Calculated properties

At the r2SCAN+rVV10 and HSE06 level, C<sub>10</sub>H<sub>8</sub>MnN<sub>6</sub>O<sub>4</sub>S<sub>2</sub> in P-1 shows a high-frequency dielectric constant of 3.53, an ε<sub>0</sub> − ε<sub>∞</sub> of 1.63, a refraction index of 1.88, a refractive index anisotropy (Δn) of 0.407, a normal-incidence reflectance below the band gap of 0.093 and an electronic polarisability of 37.9 Å³ per formula unit.

According to DFT-r2SCAN, SrGeOS<sub>2</sub> in P2<sub>1</sub>2<sub>1</sub>2<sub>1</sub> has a high-frequency dielectric constant of 3.92, an ε<sub>0</sub> − ε<sub>∞</sub> of 5.38, a refraction index of 1.98, a refractive index anisotropy (Δn) of 0.128, a normal-incidence reflectance below the band gap of 0.108 and an electronic polarisability of 13.6 Å³ per formula unit.

According to DFT-HSE06, CuScSeS in C2/m has a high-frequency dielectric constant of 7.96, a refraction index of 2.82, a refractive index anisotropy (Δn) of 0.073, a normal-incidence reflectance below the band gap of 0.227 and an electronic polarisability of 13.1 Å³ per formula unit.

According to DFT-HSE06, La3CuSiS7 in P63 has a high-frequency dielectric constant of 6.10, a refraction index of 2.47, a refractive index anisotropy (Δn) of 0.048, a normal-incidence reflectance below the band gap of 0.179 and an electronic polarisability of 40.9 Å³ per formula unit.

According to DFT-r2SCAN, BaAu<sub>2</sub>F<sub>8</sub> in I-4 has a high-frequency dielectric constant of 2.59, an ε<sub>0</sub> − ε<sub>∞</sub> of 3.32, a refraction index of 1.61, a refractive index anisotropy (Δn) of 0.100, a normal-incidence reflectance below the band gap of 0.055 and an electronic polarisability of 14.9 Å³ per formula unit.

According to r2SCAN and r2SCAN+rVV10, Ba<sub>3</sub>TaAs<sub>3</sub>O in Pnma has a high-frequency dielectric constant of 6.73, an ε<sub>0</sub> − ε<sub>∞</sub> of 6.61, a refraction index of 2.59, a refractive index anisotropy (Δn) of 0.317, a normal-incidence reflectance below the band gap of 0.197 and an electronic polarisability of 39.6 Å³ per formula unit.

According to DFT-r2SCAN, Na<sub>4</sub>MgGe<sub>2</sub>Se<sub>6</sub> in C2 has a high-frequency dielectric constant of 5.09, an ε<sub>0</sub> − ε<sub>∞</sub> of 5.58, a refraction index of 2.26, a refractive index anisotropy (Δn) of 0.146, a normal-incidence reflectance below the band gap of 0.149 and an electronic polarisability of 43.4 Å³ per formula unit.

According to r2SCAN and r2SCAN+rVV10, Sr<sub>4</sub>SeS<sub>3</sub> in C2/m has a high-frequency dielectric constant of 4.41, an ε<sub>0</sub> − ε<sub>∞</sub> of 5.84, a refraction index of 2.10, a refractive index anisotropy (Δn) of 0.001, a normal-incidence reflectance below the band gap of 0.126 and an electronic polarisability of 28.4 Å³ per formula unit.

At the r2SCAN and r2SCAN+rVV10 level, CaSn<sub>2</sub>O<sub>3</sub> in Pnma shows a high-frequency dielectric constant of 5.55, an ε<sub>0</sub> − ε<sub>∞</sub> of 5.36, a refraction index of 2.36, a refractive index anisotropy (Δn) of 0.083, a normal-incidence reflectance below the band gap of 0.163 and an electronic polarisability of 15.5 Å³ per formula unit.

At the DFT-r2SCAN level, LuY<sub>7</sub>O<sub>12</sub> in I2<sub>1</sub>2<sub>1</sub>2<sub>1</sub> shows a high-frequency dielectric constant of 3.76, an ε<sub>0</sub> − ε<sub>∞</sub> of 9.02, a refraction index of 1.94, a refractive index anisotropy (Δn) of 0.002, a normal-incidence reflectance below the band gap of 0.102 and an electronic polarisability of 33.9 Å³ per formula unit.

At the DFT-HSE06 level, β-gallium oxyhydroxide shows a high-frequency dielectric constant of 3.52, a refraction index of 1.88, a refractive index anisotropy (Δn) of 0.013, a normal-incidence reflectance below the band gap of 0.093 and an electronic polarisability of 3.43 Å³ per formula unit. As measured, GaO(OH) (orthorhombic, Pnma) has a refractive index of 1.84.

At the r2SCAN and r2SCAN+rVV10 level, ZnIn<sub>2</sub>SeS<sub>3</sub> in P1 shows a high-frequency dielectric constant of 5.92, an ε<sub>0</sub> − ε<sub>∞</sub> of 3.37, a refraction index of 2.43, a refractive index anisotropy (Δn) of 0.019, a normal-incidence reflectance below the band gap of 0.174 and an electronic polarisability of 25.4 Å³ per formula unit.

According to DFT-r2SCAN, Al<sub>5</sub>As<sub>2</sub>PSe<sub>3</sub> in Pmm2 has a high-frequency dielectric constant of 6.54, an ε<sub>0</sub> − ε<sub>∞</sub> of 2.45, a refraction index of 2.56, a refractive index anisotropy (Δn) of 0.015, a normal-incidence reflectance below the band gap of 0.192 and an electronic polarisability of 40.2 Å³ per formula unit.

According to DFT-HSE06, AgV(SO4)2 in R-3 has a high-frequency dielectric constant of 3.14, a refraction index of 1.77, a refractive index anisotropy (Δn) of 0.027, a normal-incidence reflectance below the band gap of 0.078 and an electronic polarisability of 14.1 Å³ per formula unit.

According to r2SCAN and r2SCAN+rVV10, AlGaSe4Sr in P4/nbm has a high-frequency dielectric constant of 5.48, an ε<sub>0</sub> − ε<sub>∞</sub> of 3.79, a refraction index of 2.34, a refractive index anisotropy (Δn) of 0.250, a normal-incidence reflectance below the band gap of 0.161 and an electronic polarisability of 26.5 Å³ per formula unit.

According to DFT-r2SCAN, BeSnN2 in Pna21 has a high-frequency dielectric constant of 6.05, an ε<sub>0</sub> − ε<sub>∞</sub> of 5.49, a refraction index of 2.46, a refractive index anisotropy (Δn) of 0.069, a normal-incidence reflectance below the band gap of 0.178 and an electronic polarisability of 6.55 Å³ per formula unit.

According to DFT-HSE06, Mg<sub>2</sub>MnMoO<sub>6</sub> in P1 has a high-frequency dielectric constant of 5.98, a refraction index of 2.45, a refractive index anisotropy (Δn) of 0.438, a normal-incidence reflectance below the band gap of 0.176 and an electronic polarisability of 15.7 Å³ per formula unit.

According to DFT-HSE06, Ca<sub>4</sub>BiNTe in Cmcm has a high-frequency dielectric constant of 7.38, a refraction index of 2.72, a refractive index anisotropy (Δn) of 0.087, a normal-incidence reflectance below the band gap of 0.213 and an electronic polarisability of 29.8 Å³ per formula unit.

According to DFT-HSE06, Tl<sub>2</sub>AlF<sub>5</sub> in Cmcm has a high-frequency dielectric constant of 2.55, a refraction index of 1.60, a refractive index anisotropy (Δn) of 0.080, a normal-incidence reflectance below the band gap of 0.053 and an electronic polarisability of 11.8 Å³ per formula unit.

According to DFT-HSE06, Al2Ge2O7 in P21/c has a high-frequency dielectric constant of 2.92, a refraction index of 1.71, a refractive index anisotropy (Δn) of 0.032, a normal-incidence reflectance below the band gap of 0.068 and an electronic polarisability of 11.6 Å³ per formula unit.

At the r2SCAN+U and HSE06 level, Ca<sub>2</sub>Mn<sub>3</sub>O<sub>8</sub> in C2/m shows a high-frequency dielectric constant of 4.87, an ε<sub>0</sub> − ε<sub>∞</sub> of 7.95, a refraction index of 2.21, a refractive index anisotropy (Δn) of 0.468, a normal-incidence reflectance below the band gap of 0.141 and an electronic polarisability of 20.2 Å³ per formula unit.

According to r2SCAN and r2SCAN+rVV10, BaLaAgTeSe2 in Cmcm has a high-frequency dielectric constant of 6.49, an ε<sub>0</sub> − ε<sub>∞</sub> of 8.27, a refraction index of 2.55, a refractive index anisotropy (Δn) of 0.190, a normal-incidence reflectance below the band gap of 0.190 and an electronic polarisability of 29.0 Å³ per formula unit.

At the r2SCAN+U and HSE06 level, CaMnF<sub>6</sub> in R-3 shows a high-frequency dielectric constant of 2.29, an ε<sub>0</sub> − ε<sub>∞</sub> of 3.14, a refraction index of 1.51, a refractive index anisotropy (Δn) of 0.014, a normal-incidence reflectance below the band gap of 0.042 and an electronic polarisability of 7.97 Å³ per formula unit.

At the DFT-HSE06 level, ilmenite-type ZnSnO3 in R-3 shows a high-frequency dielectric constant of 4.00, a refraction index of 2.00, a refractive index anisotropy (Δn) of 0.073, a normal-incidence reflectance below the band gap of 0.111 and an electronic polarisability of 6.80 Å³ per formula unit.

At the DFT-HSE06 level, Ca<sub>5</sub>Ta<sub>4</sub>O<sub>15</sub> in P-3m1 shows a high-frequency dielectric constant of 4.04, a refraction index of 2.01, a refractive index anisotropy (Δn) of 0.082, a normal-incidence reflectance below the band gap of 0.113 and an electronic polarisability of 36.7 Å³ per formula unit.

At the DFT-r2SCAN level, Ag3AsS3 in R3c shows a high-frequency dielectric constant of 7.51, a refraction index of 2.74, a refractive index anisotropy (Δn) of 0.265, a normal-incidence reflectance below the band gap of 0.216, an electronic polarisability of 24.8 Å³ per formula unit and a highest polar longitudinal optical phonon frequency of 361 cm-1. Experimentally, it has an electronic permittivity of 6.3 (proustite, along c, 295 K), a refractive index of 2.98 (single crystal, at 633 nm, light polarisation listed as parallel, [001] acoustic wave) and a size of the birefringence of 0.295 (proustite, at 589 nm).

According to DFT-HSE06, La<sub>4</sub>TiO<sub>4</sub>Se<sub>4</sub> in C2/m has a high-frequency dielectric constant of 6.07, a refraction index of 2.46, a refractive index anisotropy (Δn) of 0.457, a normal-incidence reflectance below the band gap of 0.179 and an electronic polarisability of 43.1 Å³ per formula unit.

According to DFT-r2SCAN, PrBS3 in Pna21 has a high-frequency dielectric constant of 6.08, an ε<sub>0</sub> − ε<sub>∞</sub> of 7.51, a refraction index of 2.47, a refractive index anisotropy (Δn) of 0.121, a normal-incidence reflectance below the band gap of 0.179 and an electronic polarisability of 15.6 Å³ per formula unit.

At the DFT-HSE06 level, Ag2MgO4 in I41/a shows a high-frequency dielectric constant of 7.51, a refraction index of 2.74, a refractive index anisotropy (Δn) of 0.531, a normal-incidence reflectance below the band gap of 0.216 and an electronic polarisability of 13.0 Å³ per formula unit.

According to r2SCAN+U, Sr2CoTaO6 in Fm-3m has a high-frequency dielectric constant of 5.33, an ε<sub>0</sub> − ε<sub>∞</sub> of 14.9, a refraction index of 2.31, a refractive index anisotropy (Δn) of 0.000, a normal-incidence reflectance below the band gap of 0.156 and an electronic polarisability of 16.6 Å³ per formula unit.

According to r2SCAN and r2SCAN+rVV10, SnSe<sub>5</sub> in C2/m has a high-frequency dielectric constant of 14.9, a refraction index of 3.87, a refractive index anisotropy (Δn) of 1.351, a normal-incidence reflectance below the band gap of 0.347, an electronic polarisability of 29.9 Å³ per formula unit and a highest polar longitudinal optical phonon frequency of 270 cm-1.

According to DFT-HSE06, MnAlW<sub>2</sub>O<sub>8</sub> in Pc has a high-frequency dielectric constant of 5.21, a refraction index of 2.28, a refractive index anisotropy (Δn) of 0.168, a normal-incidence reflectance below the band gap of 0.153 and an electronic polarisability of 17.9 Å³ per formula unit.